Si(OSiH$_3$)$_2$(OCH$_3$)–OSiH$_3$ + H2O (aqueous Si–O cleavage, SiO$_2$ cluster model), neat H₂O, associative path, 3 added explicit H₂O by PBE0-D3(BJ)/SMD//B3LYP-D4 (remark: this method missed its lab check) → Gibbs free energy of the reactant complex relative to the separated reactants at 25 °C 18.4 kJ/mol, free energy of the Si–O bond-forming transition state TS1 relative to the isolated reactants at 25 °C 63.5 kJ/mol, ΔG(INT1, adduct) at 25 °C relative to separated reactants 59.7 kJ/mol, relative free energy at 25 °C of the adduct formed as the second intermediate, with the sum of the isolated reactants set to zero 82.9 kJ/mol, ΔG(INT3, adduct) vs. separated reactants at 25 °C 75.5 kJ/mol, free energy ΔG of the fourth reaction intermediate referenced to infinitely separated reactants (adduct, 25 °C) 74.7 kJ/mol
gas-phase reaction SnMe3(NHiPr) → SnHMe3 + HN=CMe2 by PBE0-D3(BJ) (remark: not checked against measurements) → enthalpy change of the reaction at 298 K 81.9 kJ/mol, reaction entropy at 298 K and 1 bar 165 J/(mol K)
rhombohedral TiBaO$_3$, B incorporated on the O sublattice by DD-RSH-CAM → nearest-neighbor B-Ti distance (charge state -3) 1.99 Å, boron displacement from the lattice site in the -3 charge state 0.07 Å
B3-type GaN with Y at 4.17% cation-site occupancy, zero external stress, random alloy modelled by one Ga$_{46}$Y$_2$N$_{48}$ SQS by DFT (PBEsol) (remark: not checked against measurements) → a lattice parameter 4.528 Å
ScAl$_3$ (Pm-3m, cubic), Al interstitial, Al-Al dumbbell on the Al site, approximately along ⟨100⟩ by r²SCAN + dilute-defect thermodynamics (remark: not checked against measurements) → effective formation energy at 300 °C in the stoichiometric crystal 3.17 eV, E$_f$^eff (300 °C, 0.2 at.% excess Al) 2.74 eV, E$_f$^eff (300 °C, 0.2 at.% excess Sc) 3.61 eV
MoHF$_3$ + F⁻ channel of DEA to gaseous MoHF$_4$ by r²SCAN-D4//ωB97X-D3(BJ) (remark: not checked against measurements) → 0 K thermochemical threshold energy 0.82 eV
pristine bixbyite Y$_2$O$_3$(111), etch step Cl2(g) → Cl (on 1 O) + Cl (on 3 Y) (Cl2 breaking its Cl-Cl bond), lateral cell size: 1.94 nm² by r²SCAN+rVV10 (remark: not checked against measurements) → E(product) − E(separated reactants) -2.41 eV
Mo in place of one Pd atom in the top plane of the Pd(111) surface by RPBE on rescaled rev-vdW-DF2 geometries (remark: the same calculation in rev-vdW-DF2 missed its lab check on pure metals) → substitution energy E$_{sub}$ (Mo on the Pd site, elemental solid reference states) -0.29 eV, energy of segregation from the corresponding site 4.5 Å deep to this site (negative if favorable) 0.83 eV
monoclinic HfO2 (P21/c), S on O's site, charge +1, spin 1/2, on the O site with 3 Hf at a mean 2.08 Å, about C1 symmetry, nucleus: O with 3 Hf at 2.07 to 2.14 Å, 2.58 Å from the atom with the most spin by HSE06 hybrid DFT (remark: this charge is never the stable one) → p-orbital spin population in the atom's PAW sphere 0.021 electrons
wurtzite AlN (P63mc), N on Al's site, charge +1, spin 1/2, about Cs symmetry, nucleus: N with 3 N at 1.44 to 1.45 Å, part of the defect and with the most spin by HSE06 hybrid DFT → p-orbital spin population in the atom's PAW sphere 0.421 electrons
gas-phase dissociation C3H6⁺ → allyl⁺ + H, parent molecule: propene, allyl: allyl radical by ωB97M-V//ωB97X-D3(BJ) (remark: not checked against measurements) → 0 K dissociation energy 2.27 eV
a-In–Ga–Zn–O with cation ratio In:Ga:Zn = 1:1:4, O atom (neighbours Zn at 1.90 Å (which has 4 O), Zn at 1.95 Å (4 O), Zn at 1.97 Å (4 O), Zn at 2.10 Å (4 O); 3.32 Å from the defect) at an O vacancy holding one H (charge 0; as H on metal; the missing O was bonded to 4 Zn; nearest metals Zn at 1.5 Å, Zn at 2.3 Å, Zn at 2.9 Å, Zn at 3.1 Å and Zn at 3.2 Å) by HSE06 on r²SCAN geometries (remark: a learned potential made the glass; it may ionize in a larger cell; this form is never the stable one in HSE06) → s contribution to the local spin moment in the PAW sphere 0.006 electrons, p-orbital spin population in the atom's PAW sphere 0.029 electrons
a-InGaZnO$_4$ at a low density of 4.75 g/cm³, O atom (bonded to 1 In, 1 Ga and 1 Zn at 1.82 to 2.05 Å), defect-free quenched configuration #6 by r²SCAN with semicore states (remark: such values missed their lab check; a learned potential made the glass) → C_Q (e²qQ/h) of ¹⁷O 4.37 MHz
wurtzite GaN (P63mc), interstitial W, in its lowest form at each charge by r2SCAN meta-GGA (remark: not checked against measurements) → relaxation volume for q = +2, E$_F$ at the VBM 23.6 Å³, charge-state +2 relaxation volume, Fermi level pinned to the conduction band edge 35.0 Å³, sensitivity of the defect formation energy to biaxial tensile strain in the (001) plane, charge state +2, electron chemical potential at the VBM -315 meV/%, dE_f/dε for uniaxial stress ∥ [100] (ε > 0 in tension, q = +2, E$_F$ = E$_{VBM}$, min. over orientations) -135 meV/%, max. dE_f/dε over orientations (uniaxial stress ∥ [100], tensile ε > 0, q = +2, E$_F$ = E$_{VBM}$) -92 meV/%
C$_2$H$_4$* → CH$_2$CH* + H* on the Si-terminated tetragonal MoSi$_2$(112) surface by RPBE//rev-vdW-DF2 (remark: the surface itself rearranges) → activation barrier relative to the adsorbed reactant 1.33 eV, transition-state energy relative to the gas-phase reactant 0.62 eV
a-In–Ga–Zn–O with cation ratio In:Ga:Zn = 1:3:6, Zn atom (with a share of the trapped electrons; neighbours O at 1.97, 2.04 and 2.07 Å; nearest metal Zn at 2.50 Å; 3.55 Å from the defect) at interstitial H (charge -1; as a hydroxyl; nearest metals Ga at 2.3 Å, Zn at 2.4 Å, Zn at 2.5 Å, Zn at 2.6 Å and Zn at 2.6 Å) by r2SCAN meta-GGA (remark: such values missed their lab check; a learned potential made the glass; metals trap two of the electrons, and in HSE06 such forms are almost never as stable as charge +1; includes a lasting rearrangement of the glass) → ⁶⁷Zn NQCC (C_Q) 13.6 MHz, quadrupole asymmetry parameter η 0.80